Q: What does r2SCAN give for HoCuS2 [Pnma, no. 62] (at 300 K)?
A: The frequency below which heat is carried (50%) is 37 cm-1 and the frequency below which heat is carried (90%) is 84 cm-1.

Q: What does r2SCAN give for BeAl2SiN4 [I-42m, no. 121]?
A: The rms displacement at 298 K (N, c) is 0.056 Å and the rms displacement at 298 K (N, perpendicular to c) is 0.057 Å.

Q: What does HSE06 + spin-orbit coupling give for holes in Ga2S3 [Cm]?
A: The Seebeck coefficient at 300 K (doping 1e+18 per cm³) is 631 μV/K, the Seebeck coefficient at 300 K (doping 1e+19 per cm³) is 433 μV/K, the Seebeck coefficient at 300 K (doping 1e+20 per cm³) is 236 μV/K and the Seebeck coefficient at 300 K (doping 1e+21 per cm³) is 65 μV/K.

Q: What does r2SCAN+rVV10 give for HgBeTe2 [Cm] (remark: without LO-TO splitting)?
A: The top optical phonon is 454 cm-1.